First-principles data

the strontium cadmium zinc phosphide SrCdZnP2 (P21/m) was studied in r²SCAN, where its magnetic moment per atom equals 0.00 Bohr magnetons per atom.
Within r²SCAN+rVV10, the potassium iridium telluride KIr2Te2 (I4/mmm) is found to have a magnetic moment per atom of 0.00 Bohr magnetons per atom.
the rubidium niobium vanadium oxide Rb2NbVO6 (P21/m) was studied in GGA-PBEsol, where its magnetic moment per atom equals 0.00 Bohr magnetons per atom.
Within r²SCAN, ErCuP2 (Pnma) (remark: 4f moments left out) is found to have a magnetic moment per atom of 0.00 Bohr magnetons per atom.
the scandium antimonide ScSb (P63/mmc) was studied in r²SCAN, where its magnetic moment per atom equals 0.00 Bohr magnetons per atom.
the tantalum niobium carbide TaNbC2 (P63/mmc) was studied in r²SCAN, where its magnetic moment per atom equals 0.00 Bohr magnetons per atom.
Within r²SCAN, TiWP2 (Imm2) is found to have a magnetic moment per atom of 0.00 Bohr magnetons per atom.
Within r²SCAN, intermetallic NaSn5 (P-421m) is found to have a magnetic moment per atom of 0.00 Bohr magnetons per atom.
Within r²SCAN, intermetallic Ca2Mg2In (I4/mmm) is found to have a magnetic moment per atom of 0.00 Bohr magnetons per atom.
the iridium telluride IrTe3 (R-3c) was studied in rev-vdW-DF2, where its magnetic moment per atom equals 0.00 Bohr magnetons per atom.
the potassium lutetium zinc germanide K2Lu3Zn5Ge5 (P3m1) was studied in r²SCAN, where its magnetic moment per atom equals 0.00 Bohr magnetons per atom.
Within r²SCAN, CaMg(TeO3)2 (P21/c) is found to have a magnetic moment per atom of 0.00 Bohr magnetons per atom.
Within r²SCAN+rVV10, K2PtCl6-type Rb2HfCl6 is found to have a magnetic moment per atom of 0.00 Bohr magnetons per atom.
NaCuIn2O4 (P-3m1) was studied in r²SCAN, where its magnetic moment per atom equals 0.00 Bohr magnetons per atom.
Within r²SCAN+rVV10, the lithium copper oxide LiCuO2 (C2/m) is found to have a magnetic moment per atom of 0.00 Bohr magnetons per atom.
Within GGA-PBE, intermetallic PaRhGa2 (Cmcm) is found to have a magnetic moment per atom of 0.00 Bohr magnetons per atom.
inverse spinel MgGa2O4 (Imma) was studied in HSE, where its magnetic moment per atom equals 0.00 Bohr magnetons per atom.
the niobium germanide Nb3Ge2 (P4/mbm) was studied in r²SCAN, where its magnetic moment per atom equals 0.00 Bohr magnetons per atom.
SrNdInO4 (Cmc21) was studied in r²SCAN (remark: 4f moments left out), where its magnetic moment per atom equals 0.00 Bohr magnetons per atom.
Within HSE, PON (P212121) is found to have a magnetic moment per atom of 0.00 Bohr magnetons per atom.
Within r²SCAN+rVV10, Tl3TaO4 (Imm2) is found to have a magnetic moment per atom of 0.00 Bohr magnetons per atom.
RbBe2Sb2 (I4/mmm) was studied in r²SCAN+rVV10, where its magnetic moment per atom equals 0.00 Bohr magnetons per atom.
Within GGA-PBEsol, the cesium lanthanum oxide CsLaO2 (P63/mmc) is found to have a magnetic moment per atom of 0.00 Bohr magnetons per atom.
Ho2Mg (Cmcm) was studied in r²SCAN (remark: 4f moments left out), where its magnetic moment per atom equals 0.00 Bohr magnetons per atom.